Computed values

- single Co adatom on the Mo(110) surface whose outermost layer is one-quarter Mg: RPBE (remark: not checked against measurements; functionals disagree on its spin; the added element's arrangement is assumed) E_d (hopping, easiest direction) 1.128 eV
- decomposition of surface-bound SiBr(CH3)2 to surface-bound Si(CH3)2 and bromine adatom on W(110): r²SCAN+rVV10//rev-vdW-DF2 (remark: the same calculation in rev-vdW-DF2 missed its lab check) E_a from the adsorbed reactant 0.01 eV
- monoclinic Ga2O3, (Li(Ga)–Si(Ga)) defect complex, charge +1, spin 1, on the Ga site with 4 O at a mean 1.84 Å and the Ga site with 4 O at a mean 1.84 Å, about C1 symmetry, nucleus: Ga with 6 O at 1.91 to 2.09 Å, 2.0 Å from the atom with the most spin: HSE06 (remark: the isotropic part lacks core polarization) ⁶⁹Ga isotropic hyperfine coupling -37.6 MHz, dipolar hyperfine coupling T(⁶⁹Ga) (A∥ = A_iso + 2T) -0.34 MHz
- H interstitial in an amorphous In-Ta mixed oxide (In:Ta = 5:1 by moles of metal), site mean: DD-PBE0 (remark: a learned potential made the glass; not checked against measurements; leaves out levels buried in the valence band, so may be too shallow; some of its traps are shallow in r2SCAN, and may ionise in a larger cell) KS defect level (filled) relative to CBM, q = -1, hydroxyl configuration beside two trapped electrons -1.58 eV
- 4H-SiC, (O(C)–Sc(Si)) defect complex, 4H polytype, charge 0, spin 1/2, on the hexagonal site of C and the quasi-cubic site of Si, about C1 symmetry, nucleus: Si with 4 C at 1.87 to 1.89 Å, 2.92 Å from the atom with the most spin: r²SCAN on HSE06 geometries Voronoi atomic spin population ρ 0.029 electrons
- reaction Ru(EtCp)(dmpd)* → Ru(CH3C(CH)CHC(CH2)CH3)(EtCp)* + H* on Ru(10-15) precovered with 1.2 dmpd per nm², 1.69 nm² cell, dmpd: 2,4-dimethylpentadienyl: RPBE//rev-vdW-DF2 (remark: the reactant is unbound in this method, so this means little) E_a from the adsorbed reactant 0.18 eV
- single H2 molecule on a pristine free-standing 1H-WS2 monolayer, at the saddle point for passage through the sheet: RPBE-D3(0) on r²SCAN+rVV10 geometries (remark: the gas bonds to the opening on its way, and may stay there; the molecule splits and forms again on the way) total spin magnetic moment 2 μB
- alpha-Al2O3 (space group R-3c, #167), (Ga(Al)–Cu(i)) defect complex, charge 0, spin 1/2, about C3 symmetry, nucleus: O with 4 Al at 1.81 to 1.99 Å, 4.33 Å from the atom with the most spin, mean of 3 alike: r²SCAN on HSE06 geometries (remark: this charge is never the stable one; the sign means little, as η is near 1) nuclear quadrupole coupling constant of ¹⁷O -2.17 MHz
- amorphous form of In2O3, In atom (neighbours O at 2.14, 2.15, 2.16, 2.18 and 2.34 Å; H at 1.96 Å; nearest metal In at 3.25 Å; 1.96 Å from the defect) at an O vacancy holding two H (charge +2; as one H on metal and a hydroxyl; the missing O was bonded to 4 In; nearest metals In at 2.1 Å, In at 2.1 Å, In at 2.4 Å, In at 2.6 Å and In at 3.5 Å): HSE06 ΔSCF on r²SCAN geometries (remark: not checked against measurements; a learned potential made the glass; without the cell's charged background, about 0.2 eV higher per unit of positive charge) In 3d core-level shift (CLS) from the mean In binding energy in the pristine film 0.27 eV
- isolated Mn adatom on a 1T-HfSe2 monolayer: transition-state theory on rev-vdW-DF2 with r²SCAN+rVV10's prefactor (remark: the same calculation in r2SCAN+rVV10 missed its lab check on barriers; a closer site of lower spin may have been missed) single-path hopping rate in the most favorable direction at 25 °C 99 s⁻¹, single-path hopping rate in the most favorable direction at 100 °C 13000 s⁻¹, single-path hopping rate in the most favorable direction at 250 °C 3.5e+06 s⁻¹, single-path hopping rate in the most favorable direction at 400 °C 7.7e+07 s⁻¹
- wurtzite Al0.67Sc0.33N(0001) film sandwiched between two W(110) electrodes under short-circuit boundary conditions, 8 cation planes thick, ordered alloy with zigzag chains of the rarer cation, bcc W strained to fit the film, abrupt single-domain model, with 1 N added for each outermost cation at its top interface: PBEsol with a finer k-mesh on r²SCAN+rVV10 geometries (remark: not checked against measurements; an electrode reconstructed) energy difference between polarization states (up minus down) -2.43 J/m²
- an extra Cl atom in amorphous Ti37Al27C36, in one cell, at the highest saddle of the easiest endless path, with nearby atoms Al 2.22, Al 2.26, Ti 2.35, Al 2.54 Å away, without zero-point energy: RPBE on rescaled r²SCAN geometries (remark: not checked against measurements; the glass itself settled at a site, which makes this unsure; a most stable site has a host atom moved to another place, and a lower one may have been missed; for H in metallic glasses such barriers are mostly above the measured ones; a learned potential made the glass) diffusion activation energy 2.92 eV